Computed values

Calculations on Rb2K2HgP2 (space group #166) with PET-MAD-S 1.6+D3(BJ) (machine-learned potential) yield a bulk modulus of 18 GPa.
With PBE0, we obtain for Cs2Ba2BiSb (space group #115) a bulk modulus of 17 GPa.
Calculations on SrMgAu2Ge2 (space group #164) with PBEsol yield a bulk modulus of 72 GPa.
With PET-MAD-S 1.6 (machine-learned potential), we obtain for MgCd2BeTe4 (space group #6) a bulk modulus of 40 GPa.
Calculations on Ga4SeS5 (space group #8) with rVV10 yield a bulk modulus of 41 GPa.
With PBEsol, we obtain for HfTiMo2Si4 (space group Pm) a bulk modulus of 187 GPa.
Calculations on Ba5Mg (space group P-62m) with PBEsol yield a bulk modulus of 9 GPa.
With SevenNet-l3i5 (machine-learned potential), we obtain for TaHfW3 (space group #107) a bulk modulus of 222 GPa.